First-principles data

1. hexagonal-diamond Ge (space group P63/mmc), (11-20) surface, 8.0 Å film, hydrogen-capped: r2SCAN slab thickness between the outermost non-H nuclei 5.917 Å, shortest distance between non-H atoms 2.432 Å
2. wurtzite SiGe (space group P63mc), (11-20) surface, 5.9 Å film, hydrogen-capped: PBE slab thickness between the outermost non-H nuclei 3.886 Å, shortest distance between non-H atoms 2.409 Å
3. (110) 3C-SiC surface (space group #216), 9.3 Å film, hydrogen-capped: PBE slab thickness between the outermost non-H nuclei 7.710 Å, shortest distance between non-H atoms 1.874 Å
4. (11-20) Ge<sub>3</sub>Si surface (space group #156), 5.9 Å film, hydrogen-capped: PBEsol slab thickness between the outermost non-H nuclei 3.942 Å, shortest distance between non-H atoms 2.390 Å